First-principles data

Compound, Case, Method, (0/-1) level relative to the valence band maximum [eV], (0/-1) level's depth below the conduction band minimum [eV]
hafnon (HfSiO₄), "vanadium incorporated on the hafnium sublattice, total magnetization (μB): 1 for q = 0, 2 for q = -1", HSE, 2.52, 4.72